{"formula": "tetragonal ordered Ba0.75Ca0.25", "sg": "P4/mmm, No. 123", "xc": "WC", "remark": "doubtful", "average Fermi velocity [10⁵ m/s]": 2.710}
{"formula": "monoclinic Ti2VGeSi5", "sg": "C2, No. 5", "xc": "r2SCAN+SOC", "volume [Å^3/atom]": 13.8}
{"formula": "BaPbWO6", "sg": "P312", "case": "at 6 GPa", "xc": "DFT-HSE06", "computed band gap Eg [eV]": 2.68}
{"formula": "orthorhombic ZrRhPdCu", "sg": "Pmmm, No. 47", "xc": "DFT (LDA)", "DOS within ~0.2 eV of EF [states/eV per atom]": 0.194, "average Fermi velocity [10⁵ m/s]": 4.189}